Simulation summary

Within r2SCAN meta-GGA, Rb2PtGe2 (P-3m1) is found to have an energy of formation of -0.13 eV/atom.

orthorhombic CsPbSnI$_5$ (Fmmm) was studied in DFT-LDA (remark: doubtful: it includes the strain energy of another functional's geometry), where its energy of formation equals -1.10 eV/atom.

Within r2SCAN meta-GGA, CaBaTi2O6 (P4mm) (remark: doubtful: it includes the strain energy of another functional's geometry) is found to have an energy of formation of -3.36 eV/atom.

monoclinic Mn$_5$Se$_8$ (C2/m) was studied in RPBE (remark: doubtful: it includes the strain energy of another functional's geometry), where its energy of formation equals -0.30 eV/atom.

tetragonal NbWMoSi$_6$ (I4mm) was studied in DFT (PBE), where its energy of formation equals -0.43 eV/atom.

Within r2SCAN meta-GGA, BiSbSTe2 (R3m) (remark: doubtful: it includes the strain energy of another functional's geometry) is found to have an energy of formation of -0.24 eV/atom.

CuMnSb (I-4m2) was studied in DFT (PBEsol), where its energy of formation equals 0.15 eV/atom.

TiTa (Cmmm) was studied in DFT (PBEsol), where its energy of formation equals 0.06 eV/atom.

trigonal TiSi$_3$C$_4$ (P3m1) was studied in MACE-MPA-0 (machine-learned potential), where its energy of formation equals -0.18 eV/atom.

Within DFT-LDA, Y3AlN4 (P3m1) (remark: doubtful: it includes the strain energy of another functional's geometry) is found to have an energy of formation of -1.65 eV/atom.

monoclinic ZnCdSn$_4$O$_6$ (Cm) was studied in RPBE (remark: doubtful: it includes the strain energy of another functional's geometry), where its energy of formation equals -1.06 eV/atom.

hexagonal MoAsBr (P-6m2) was studied in rSCAN (remark: doubtful: it includes the strain energy of another functional's geometry), where its energy of formation equals -0.02 eV/atom.

Within PET-MAD-S 1.6 (machine-learned potential), SbAl5P3As3 (Cm) is found to have an energy of formation of -0.45 eV/atom.

monoclinic Ga$_6$SbBi$_5$ (Cm) was studied in rev-vdW-DF2 (remark: doubtful: it includes the strain energy of another functional's geometry), where its energy of formation equals 0.02 eV/atom.

tetragonal ZrSi$_5$N$_8$ (I-4) was studied in DFT-LDA, where its energy of formation equals -1.34 eV/atom.

cubic PdAl$_2$ (Fm-3m) was studied in TPSS, where its energy of formation equals -0.52 eV/atom.